Computed values

Q: What does HSE06 give for KRb3Br2Cl2F4 in Amm2 (remark: doubtful: it includes the strain energy of another functional's geometry)?
A: The alloy formation enthalpy from the Amm2 parent compounds KRb₃Cl₄F₄ and KRb₃Br₄F₄ is -6.932 meV atom⁻¹.